Computed values

Formula	Space group	Method	Remark	Result
TiRu$_2$O$_7$	C222$_1$, #20	r2SCAN+rVV10	-	maximum local magnetic moment 1.08 μB; net magnetization 0.00 T
CoNi$_5$Si$_3$	Pnma, #62	DFT (r2SCAN)	the magnetic order is undecided	maximum local magnetic moment 0.97 μB; net magnetization 0.00 T; absolute value of the spin polarization at E$_F$ 0.00 %; lowest energy among non-FM spin configurations, referenced to FM -1 meV per magnetic atom